Computed values

According to DFT (r2SCAN), Pd$_6$Ga$_8$Al (R$\bar{3}$) has a mean atomic volume of 16.1 Å³ per atom. According to DFT (r2SCAN), Ag$_4$Zn$_4$Al$_3$GaTe$_{12}$ (P1) has a mean atomic volume of 30.0 Å³ per atom.